[r2SCAN] intermetallic Zr2TiCu (space group No. 123), ε_biax = +3% in the (100) plane (remark: without LO-TO splitting): top zone-centre optical mode = 214 cm^-1